Simulation summary

Compound; Functional; Remark; Energy of the defect at the boundary minus that of the same defect in bulk NiAl [eV]
diffusion of the pair of substitutional P and a vacancy on Ni sites along the Σ9 (221)[1-10] symmetric tilt grain boundary in CsCl-type NiAl; r2SCAN meta-GGA; not checked against measurements; -1.92